DFT results

CrVCl4 (C2/c) by r²SCAN+U => distance to the convex hull 7 meV per atom, density 2.93 g/cc
CaMg₃Zn₃ intermetallic (P6₃/m) by r2SCAN => energy width ΔE of the hyperbolic window 0.00 eV, mean ε2 over 800–2500 nm (interband only, no Drude term) 62
Ba₂InTeSe₅ (Cmc2₁) by r²SCAN+rVV10 => Te 5s-band center vs. EF (occupied states) -11.90 eV, occupation n_5p per Te atom 3.5, occupation n_4p per Se atom 4.9, Se 4p-band center vs. EF (occupied states) -2.71 eV
Ta6W5Ga (Immm) by r2SCAN => occupation n_4p per Ga atom 2.5, Ga 4p-band center vs. EF (occupied states) -3.26 eV
Ba₂NpSe₂S₂ (I4/mmm) by r²SCAN+rVV10 => centroid of the occupied Se 4p PDOS (E_VBM = 0) -1.47 eV, occupation n_3p per S atom 4.7, centroid of the occupied S 3p PDOS (E_VBM = 0) -2.70 eV
RbLaMnWO₆ (P2₁) by r²SCAN+U => mean local plus induced spin moment per Mn atom 5 μB
YZn9In2 (R-3m) by r2SCAN => volume-normalized absorption cross section of a small nanosphere in water (400–700 nm) 7.3 μm²/μm³, volume-normalized absorption cross section of a small nanosphere in water (700–1350 nm) 2.3 μm²/μm³
CaPdAu₂ intermetallic (P4/mmm) by r2SCAN => ε2 at 0.5 eV excluding the intraband (Drude) term 52, ε2 at 0.75 eV excluding the intraband (Drude) term 40, ε2 at 1 eV excluding the intraband (Drude) term 38, ε2 at 1.25 eV excluding the intraband (Drude) term 31, ε2 at 1.5 eV excluding the intraband (Drude) term 25, ε2 at 2 eV excluding the intraband (Drude) term 9.4
SiH₃I (P2₁/c) by r²SCAN+rVV10 => shear modulus 3.9 GPa, Young's modulus of elasticity 10.1 GPa, ν 0.29, density 2.77 g/cc, B 7.8 GPa, AU 0.76
YScCu intermetallic (Pnma) by r2SCAN => average QTAIM charge of Y 1.37 e, average QTAIM charge of Sc 1.23 e, average QTAIM charge of Cu -2.60 e
CsCuNiF5 (Imma) by r²SCAN+U => magnetic moment 0.12 μ_B/atom
Ba2Ca3Si7 (P-62m) by r2SCAN => ε2 at 0.5 eV excluding the intraband (Drude) term 21, ε2 at 0.75 eV excluding the intraband (Drude) term 22, ε2 at 1 eV excluding the intraband (Drude) term 12, ε2 at 1.25 eV excluding the intraband (Drude) term 10, ε2 at 1.5 eV excluding the intraband (Drude) term 11, ε2 at 2 eV excluding the intraband (Drude) term 7.4